Computed values

compound; space group; functional; remark; result
tungsten(IV) telluride; P6̄m2, hexagonal; r²SCAN + spin-orbit coupling; The undoped crystal's own electrons and holes change the coefficient by 10 μV/K or more up to 10¹⁹ per cm³ at 900 K, and the second set's often at heavier doping and lower temperature too. Those values hang on the gap, and on giving electrons and holes the same relaxation time. r2SCAN usually makes a gap too narrow; "intrinsic carrier density at 600 K 6e+16 cm⁻³; intrinsic carrier density at 900 K 1.6e+18 cm⁻³"
wurtzite CdSe; P63mc; r²SCAN + spin-orbit coupling; The undoped crystal's own electrons and holes change the coefficient by 10 μV/K or more up to 10¹⁸ per cm³ at 900 K, and the second set's often at heavier doping and lower temperature too. Those values hang on the gap, and on giving electrons and holes the same relaxation time. r2SCAN usually makes a gap too narrow. HSE06 gives these bands a gap of 1.45 eV; "intrinsic carrier density at 600 K 7.1e+14 cm⁻³; intrinsic carrier density at 900 K 4e+16 cm⁻³"
ordered Ge₀.₃₁₂₅Si₀.₆₈₇₅; P1, triclinic; r²SCAN + spin-orbit coupling; The undoped crystal's own electrons and holes change the coefficient by 10 μV/K or more up to 10¹⁹ per cm³ at 900 K, and the second set's often at heavier doping and lower temperature too. Those values hang on the gap, and on giving electrons and holes the same relaxation time. r2SCAN usually makes a gap too narrow. HSE06 gives these bands a gap of 1.03 eV; "intrinsic carrier density at 600 K 6.6e+16 cm⁻³; intrinsic carrier density at 900 K 1.4e+18 cm⁻³"
magnesium germanium diphosphide; P4̄m2, tetragonal; HSE06 + spin-orbit coupling; -; "intrinsic carrier density at 600 K 4.2e+15 cm⁻³; intrinsic carrier density at 900 K 2.3e+17 cm⁻³"
ordered Sr₀.₂₅Ca₀.₇₅Te; Cmmm, orthorhombic; r²SCAN + spin-orbit coupling; -; intrinsic carrier density at 900 K 2e+15 cm⁻³
BaAg2SiSe4; I222; r²SCAN + spin-orbit coupling; The undoped crystal's own electrons and holes change the coefficient by 10 μV/K or more up to 10¹⁸ per cm³ at 900 K, and the second set's often at heavier doping and lower temperature too. Those values hang on the gap, and on giving electrons and holes the same relaxation time. r2SCAN usually makes a gap too narrow. HSE06 gives these bands a gap of 1.23 eV; "intrinsic carrier density at 600 K 8.1e+15 cm⁻³; intrinsic carrier density at 900 K 1.9e+17 cm⁻³"
Ba₂Ca₂Sb₂S; I4/mmm, tetragonal; r²SCAN + spin-orbit coupling; The undoped crystal's own electrons and holes change the coefficient by 10 μV/K or more up to 10¹⁹ per cm³ at 900 K, and the second set's often at heavier doping and lower temperature too. Those values hang on the gap, and on giving electrons and holes the same relaxation time. r2SCAN usually makes a gap too narrow. HSE06 gives these bands a gap of 0.88 eV; "intrinsic carrier density at 600 K 3.2e+16 cm⁻³; intrinsic carrier density at 900 K 6.9e+17 cm⁻³"
ThSiSe; I4/mmm, tetragonal; HSE06 + spin-orbit coupling; -; "intrinsic carrier density at 300 K 2e+20 cm⁻³; intrinsic carrier density at 600 K 2.6e+20 cm⁻³; intrinsic carrier density at 900 K 3.5e+20 cm⁻³"